Calculated properties

Crystal; Symmetry; System; Functional; Result
C13H16N2O2S; #2; -; r²SCAN+rVV10; "stiffness matrix element C44 7.3 GPa; stiffness matrix element C55 17.3 GPa; stiffness matrix element C66 3.4 GPa; stiffness matrix element C14 2.5 GPa; stiffness matrix element C15 -2.3 GPa; stiffness matrix element C16 -1.3 GPa"
Sr2Zn17; #166; -; r2SCAN meta-GGA; "interband ε_2 at 3 eV 13; interband ε_2 at 5 eV 3.5"
Zr2Ni3Al9; #15; -; r2SCAN meta-GGA; "average Zr Bader charge 1.06 e; average Ni Bader charge -3.25 e; average Al Bader charge 0.85 e"
GdZnInSe3; Cmcm; 155Gd Mössbauer spectrum; r²SCAN+rVV10; "Gd isomer shift relative to the SmPd3 source 0.52 mm/s; Gd quadrupole coupling constant 2.43 mm/s; V_zz(Gd) 5.52 ×10²¹ V/m²; η_Q(Gd) 0.12"
LaYS2F2; #99; -; r²SCAN shifted to the HSE06 gap; "computed onset–gap separation (E_onset − E_gap) 0.51 eV; direct absorption edge (α = 10 μm⁻¹) 4.39 eV; α_dir(589 nm) 0.00 per μm; η_max of an ideal 0.5 μm thick solar cell (direct transitions only) 7.7 %"
Ag2Zr3OF12; R-3m; -; r2SCAN meta-GGA; "density of states effective mass for electrons 0.90 m₀; effective density of states in the conduction band at 300 K 2.1e+19 per cm³; E_CB2 − E_CB1 0.65 eV; effective mass of holes 31 m₀; m_dh* 24 m₀; effective density of states for holes at T = 300 K 2.9e+21 per cm³"
TiMn2Pt9; #123; -; r2SCAN meta-GGA; "average Ti Bader charge 1.70 e; average Mn Bader charge 1.12 e; average Pt Bader charge -0.44 e"
SrMg2NiF8; #65; -; r²SCAN+U; total magnetic moment per atom 0.00 Bohr magnetons per atom
V4CrGa4; #139; -; r2SCAN meta-GGA; "distance between nearest vanadium atoms 2.59 Å; distance between nearest gallium atoms 2.61 Å; NN Cr–Ga separation 2.65 Å"
CaPtAl6; #123; -; r2SCAN meta-GGA; "V_zz(Ca) 1.75 ×10²¹ V/m²; η_Q(Ca) 0.00; size of the Ca NMR quadrupolar coupling C_Q 1.73 MHz; Ca NQR frequency ν_NQR (highest line) 0.370 MHz"
MgCuGa2; #160; -; r2SCAN meta-GGA; ρ × λ (worst axis) 14.3 ×10⁻¹⁶ Ω m²
TiV12Al3; #47; -; r2SCAN meta-GGA; "average Ti Bader charge 0.70 e; average V Bader charge 0.06 e; average Al Bader charge -0.46 e"